Computed values

formula; space group; case; method; result
Cs2Se; Fdd2; (010) surface, 4.8 Å film; HSE06; calculated direct band gap 2.520 eV
Cr2B; #140; carbon atom occupying a boron lattice site, substituted fraction x = 1/8; r²SCAN; substitutional energy 1.09 eV
Pt4Pd5In4; P-1; -; OFR2; density of states within about 0.4 eV of the Fermi energy 0.433 states/eV per atom
(001)-oriented ZrCo4P2 surface; #136; film thickness 5.2 Å; PBEsol; "average nearest-neighbor distance ⟨dNN⟩ 2.253 Å; slab thickness d between the centres of the outermost atoms 3.668 Å; minimum atomic pair distance r_min 2.164 Å"
In2AlAs3; C2; (100) surface, 18.9 Å film; HSE06; calculated bandgap energy 1.45 eV
(001)-oriented La8PdSn2 surface; #12; film thickness 19.3 Å; PBEsol; work function 3.07 eV
Au6In; #148; -; PBEsol+SOC; density of states within about 0.4 eV of the Fermi energy 0.315 states/eV per atom
ZrIrCoZn; F-43m; -; PBEsol; volume 14.4 Å3/atom